DFT results

- pristine TiN(100), reaction Et2S → C4H9S* + H* (by C-H scission, on the surface's metal atoms; Et2S = diethyl sulfide), 1.16 nm² cell, gas at 10 Pa: transition-state theory on rev-vdW-DF2//r²SCAN+rVV10 (remark: this method missed its lab check on sticking probabilities; assumes that the H is carried off; with estimated vibrations) log10 of the net rate per site in s⁻¹, ignoring competing reactions (150 °C) -6.2, log10 of the net rate per site in s⁻¹, ignoring competing reactions (250 °C) -4.7, log10 of the net rate per site in s⁻¹, ignoring competing reactions (350 °C) -3.7, log10 of the net rate per site in s⁻¹, ignoring competing reactions (450 °C) -2.9
- a-SiO2 slab with 4.1 surface OH per nm², reaction O-H* + HfCpCl3 → O-HfCl3* + CpH (HfCpCl3 = trichloro(cyclopentadienyl)hafnium), 1.45 nm² cell, gas at 10 Pa: transition-state theory on ωB97M-V//r²SCAN+rVV10 (remark: r2SCAN+rVV10 missed its lab check on sticking probabilities; includes a surface proton's move; one patch of a glass that a learned potential made; the adsorbed and transition states count from slightly different forms of the surface; the reference surface relaxed to a lower form; the slab has a lower form; with estimated vibrations) log10 of the net rate per site in s⁻¹, ignoring competing reactions (150 °C) -4.1, log10 of the net rate per site in s⁻¹, ignoring competing reactions (250 °C) -3.7, log10 of the net rate per site in s⁻¹, ignoring competing reactions (350 °C) -3.5, log10 of the net rate per site in s⁻¹, ignoring competing reactions (450 °C) -3.4
- amorphous Si3N4 with 4.3 NH2 and 4.3 NH per 100 Å² of surface, reaction [C3H4F3S]* + MoO2Cl2 → Cl* + [C3H4F3S]MoO2Cl at a full inhibitor layer of CF3C2H4SH (bound by CF3C2H4SH + NH2* → C3H4SF3* + NH3; 3.4 per nm²), 1.16 nm² cell, gas at 10 Pa: transition-state theory on rev-vdW-DF2//r²SCAN+rVV10 (remark: not checked against measurements; from a constrained structure, not a true saddle; its edge-sharing tetrahedra may be unusually reactive; one patch of a glass that a learned potential made; the slab has a lower form; the true top may be higher; with estimated vibrations) log10 of the net rate per site in s⁻¹, ignoring competing reactions (250 °C) -1.0, log10 of the net rate per site in s⁻¹, ignoring competing reactions (400 °C) -0.8, log10 of the net rate per site in s⁻¹, ignoring competing reactions (550 °C) -0.7
- W (110), bare, reaction triazole → C2H2N3* + H* (by C-H scission; triazole = 1,2,4-triazole), 1.13 nm² cell, gas at 10 Pa: transition-state theory on r²SCAN+rVV10 (remark: this method missed its lab check on sticking probabilities; a higher saddle may lie on the way; an upper limit; no saddle was found) log10 of the net rate per site in s⁻¹, ignoring competing reactions (150 °C) 4.5, log10 of the net rate per site in s⁻¹, ignoring competing reactions (250 °C) 4.4, log10 of the net rate per site in s⁻¹, ignoring competing reactions (350 °C) 4.4, log10 of the net rate per site in s⁻¹, ignoring competing reactions (450 °C) 4.4
- amorphous Al2O3 with 7.2 OH per nm², reaction CHO2* + H* → H2 + CO2* at a full inhibitor layer of HCOOH (bound by HCOOH + OH* → CHO2* + H2O; 4.5 per nm²), 1.11 nm² cell: transition-state theory on HSE06-D3(BJ)//r²SCAN+rVV10 (remark: r2SCAN+rVV10 missed its lab check on layers' densities and losses; a product that is written as adsorbed lies loose; one patch of a glass that a learned potential made; other bonds change too; the initial surface has a lower form; the loss may only thin the layer; the slab has a lower form; with estimated vibrations) log10 of the net rate per site in s⁻¹, ignoring competing reactions (150 °C) -12.8, log10 of the net rate per site in s⁻¹, ignoring competing reactions (250 °C) -7.8, log10 of the net rate per site in s⁻¹, ignoring competing reactions (350 °C) -4.4, log10 of the net rate per site in s⁻¹, ignoring competing reactions (450 °C) -1.9
- amorphous HfO2 with 6.7 OH per nm², reaction O-H* + MoCl5 → O-MoCl4* + HCl at a full inhibitor layer of ethanol (bound by EtOH + OH* → C2H5O* + H2O; 5.9 per nm²), less one molecule per cell,, 1.19 nm² cell, gas at 10 Pa: transition-state theory on r²SCAN+rVV10 (remark: not checked against measurements; from a constrained structure, not a true saddle; its electronic state is in doubt; one patch of a glass that a learned potential made; the separated products may be too high; with estimated vibrations) log10 of the net rate per site in s⁻¹, ignoring competing reactions (250 °C) 0.0, log10 of the net rate per site in s⁻¹, ignoring competing reactions (400 °C) 0.1, log10 of the net rate per site in s⁻¹, ignoring competing reactions (550 °C) -0.1
- bare Ru(0001), reaction [C4H10O3P]H* + Hf(NEtMe)4 → [C4H10O3P]Hf(NEtMe)3* + HNEtMe (Hf(NEtMe)4 = tetrakis(ethylmethylamido)hafnium) at a full inhibitor layer of butylphosphonic acid (bound by BuPO3H2 → PC4H10O3* + ½ H2; 5.7 per nm²), less one molecule per cell,, 1.57 nm² cell, gas at 10 Pa: transition-state theory on optB88-vdW//r²SCAN+rVV10 (remark: not checked against measurements; a chelated product may be lower; a higher saddle may lie on the way; a product has no bond to the surface, and might desorb; from a constrained structure, not a true saddle; the reference layer relaxed to a lower form; the separated products may be too high; with estimated vibrations) log10 of the net rate per site in s⁻¹, ignoring competing reactions (150 °C) -17.7, log10 of the net rate per site in s⁻¹, ignoring competing reactions (250 °C) -15.7, log10 of the net rate per site in s⁻¹, ignoring competing reactions (350 °C) -14.2
- bare Cu(111), reaction RuO4 → RuO3* + O* at a full inhibitor layer of methanethiol (bound by MeSH → CH3S* + ½ H2; 6.1 per nm²), 1.48 nm² cell, gas at 10 Pa: transition-state theory on optB88-vdW//r²SCAN+rVV10 (remark: not checked against measurements; the adsorbed precursor is ionized, so this holds only at about one per cell; with estimated vibrations) log10 of the net rate per site in s⁻¹, ignoring competing reactions (150 °C) 3.8, log10 of the net rate per site in s⁻¹, ignoring competing reactions (250 °C) 0.9, log10 of the net rate per site in s⁻¹, ignoring competing reactions (350 °C) -1.2